Calculated properties

r2SCAN+U gives CrCaSi2O6 (C2/c) a maximum local moment m_max of 3.15 μ_B, a saturation magnetisation μ_0M_s of 0.00 T and an energy change from FM to the most stable non-FM ordering of -22 meV per magnetic atom.
r2SCAN predicts that In2FeMnO6 (P21/c) has a maximum local moment m_max of 3.83 μ_B, a saturation magnetisation μ_0M_s of 0.00 T and an energy change from FM to the most stable non-FM ordering of -112 meV per magnetic atom.
r2SCAN predicts that Fe2CoCa2N3 (Cmm2) has a maximum local moment m_max of 2.65 μ_B, a saturation magnetisation μ_0M_s of 0.00 T, an unsigned degree of spin polarisation at E_F of 0.00 % and an energy change from FM to the most stable non-FM ordering of -165 meV per magnetic atom.
r2SCANh gives Sr2Mn2NCl5 (P-421m) a maximum local moment m_max of 3.71 μ_B and a saturation magnetisation μ_0M_s of 0.00 T.
r2SCAN+rVV10 gives Co3AsP (P21/m) (remark: the magnetic order is undecided) a maximum local moment m_max of 0.91 μ_B, a saturation magnetisation μ_0M_s of 0.00 T, an unsigned degree of spin polarisation at E_F of 0.00 % and an energy change from FM to the most stable non-FM ordering of -4 meV per magnetic atom.
r2SCAN+rVV10 gives Ti4Te5 (P-1) (remark: the magnetic order is undecided) a maximum local moment m_max of 1.24 μ_B, a saturation magnetisation μ_0M_s of 0.21 T and an unsigned degree of spin polarisation at E_F of 80 %.
r2SCAN gives Sr5P3 (R-3m) (remark: the magnetic order is undecided) a maximum local moment m_max of 0.05 μ_B, a saturation magnetisation μ_0M_s of 0.04 T and an unsigned degree of spin polarisation at E_F of 5 %.
r2SCAN+U predicts that VY2O5 (P212121) (remark: the magnetic order is undecided) has a maximum local moment m_max of 0.76 μ_B, a saturation magnetisation μ_0M_s of 0.11 T and an energy change from FM to the most stable non-FM ordering of 0.0 meV per magnetic atom.
Measurements on MnTe (NiAs type, P63/mmc) find an ordered moment of 5 μB (for Mn). r2SCAN+rVV10 gives MnTe (P4/nmm) a maximum local moment m_max of 4.19 μ_B, a saturation magnetisation μ_0M_s of 0.00 T and an energy change from FM to the most stable non-FM ordering of -340 meV per magnetic atom.
r2SCAN+U predicts that CrSbO4 (P21212) has a maximum local moment m_max of 2.39 μ_B, a saturation magnetisation μ_0M_s of 0.00 T and an energy change from FM to the most stable non-FM ordering of -6.5 meV per magnetic atom.
r2SCAN+U predicts that Mo3O5 (C2/m) has a maximum local moment m_max of 1.66 μ_B, a saturation magnetisation μ_0M_s of 0.00 T and an energy change from FM to the most stable non-FM ordering of -191 meV per magnetic atom.
r2SCAN gives MoMnN2 (Pbcm) a maximum local moment m_max of 3.81 μ_B, a saturation magnetisation μ_0M_s of 0.00 T and an energy change from FM to the most stable non-FM ordering of -306.7 meV per magnetic atom.